Sc2WO6 (P42/mnm) | r²SCAN | rms displacement along one axis at 298 K (Sc) 0.072 Å | rms displacement along one axis at 298 K (W) 0.058 Å | rms displacement along one axis at 298 K (O) 0.076 Å
BaSrAuSb (F-43m) | r2SCAN+rVV10 | rms displacement along one axis at 298 K (Ba) 0.115 Å | rms displacement along one axis at 298 K (Sr) 0.123 Å | rms displacement along one axis at 298 K (Au) 0.180 Å | rms displacement along one axis at 298 K (Sb) 0.111 Å
NaBa4Sb3O12 (Im-3m) | r²SCAN | rms displacement along one axis at 298 K (Na) 0.082 Å | rms displacement along one axis at 298 K (Ba) 0.081 Å | rms displacement along one axis at 298 K (Sb) 0.054 Å | rms displacement along one axis at 298 K (O) 0.093 Å
LiInSi2O6 pyroxene | r²SCAN | rms displacement along one axis at 298 K (Li) 0.118 Å | rms displacement along one axis at 298 K (In) 0.067 Å | rms displacement along one axis at 298 K (Si) 0.065 Å | rms displacement along one axis at 298 K (O) 0.086 Å
MnAlO(PO4) (P21/c) | r2SCAN+U | rms displacement along one axis at 298 K (Mn) 0.090 Å | rms displacement along one axis at 298 K (Al) 0.075 Å | rms displacement along one axis at 298 K (P) 0.074 Å | rms displacement along one axis at 298 K (O) 0.098 Å
CaF2 (Pnma) | r²SCAN | rms displacement along one axis at 298 K (Ca) 0.087 Å | rms displacement along one axis at 298 K (F) 0.102 Å
Zr5Pb3Se (P63/mcm) | r²SCAN | rms displacement along one axis at 298 K (Zr) 0.076 Å | rms displacement along one axis at 298 K (Pb) 0.074 Å | rms displacement along one axis at 298 K (Se) 0.079 Å
BaMnP2O7 (P21/c) | r2SCAN+U | rms displacement along one axis at 298 K (Ba) 0.094 Å | rms displacement along one axis at 298 K (Mn) 0.093 Å | rms displacement along one axis at 298 K (P) 0.080 Å | rms displacement along one axis at 298 K (O) 0.110 Å
kesterite Cu2ZnSnSe4 (I-4) | r²SCAN | rms displacement along one axis at 298 K (Cu) 0.132 Å | rms displacement along one axis at 298 K (Zn) 0.117 Å | rms displacement along one axis at 298 K (Sn) 0.098 Å | rms displacement along one axis at 298 K (Se) 0.101 Å
Sr5As4 (Cmce) | r2SCAN+rVV10 | rms displacement along one axis at 298 K (Sr) 0.105 Å | rms displacement along one axis at 298 K (As) 0.102 Å
BaNiSn3 (I4mm) | r²SCAN | rms displacement along one axis at 298 K (Ba) 0.098 Å | rms displacement along one axis at 298 K (Ni) 0.093 Å | rms displacement along one axis at 298 K (Sn) 0.094 Å
La3BiO7 (Cmcm) | r²SCAN | rms displacement along one axis at 298 K (La) 0.079 Å | rms displacement along one axis at 298 K (Bi) 0.060 Å | rms displacement along one axis at 298 K (O) 0.109 Å